Compound	Symmetry	Functional	Result
trigonal Ba<sub>3</sub>CaAm<sub>2</sub>O<sub>9</sub>	No. 164	r²SCAN	Am-site μ<sub>spin</sub> magnitude (incl. SOC) 3.69 Bohr magnetons
monoclinic RbNpF<sub>5</sub>	No. 15	r2SCAN+U	Np-site μ<sub>spin</sub> magnitude (incl. SOC) 2.40 Bohr magnetons